{"formula": "Y4Bi2NbSbO14", "sg": "C2/m", "xc": "DFT (PBE)", "formation enthalpy [eV atom⁻¹]": -2.59}